{"compound": "Sn4Sr2Te5S", "space_group": "#12", "method": "PBEsol", "remark": "doubtful: the cell and its end members may not have kept one structure", "energy of mixing ΔE_mix (reference states: SrSn2Te3 and SrSn2S3, both in space group Immm) [meV atom⁻¹]": 13.52}